Computed values

At the DD-PBE0 on HSE06 geometries level, the (Va(B) + C(N)) complex in h-BN (at the measured lattice, charge -1, spin 1/2, about C1 symmetry, nucleus: N with 3 B at 1.42 to 1.63 Å, part of the defect, 2.82 Å from the atom with the most spin) (remark: a lower, rearranged state exists) shows an isotropic ¹⁴N hyperfine coupling a of 0.14 MHz, an axial ¹⁴N hyperfine coupling b (A∥ = a + 2b) of 0.28 MHz, a quadrupole coupling eQVzz/h of ¹⁴N of -2.74 MHz and a net spin on the atom (in its Voronoi cell) of 0.003 electrons.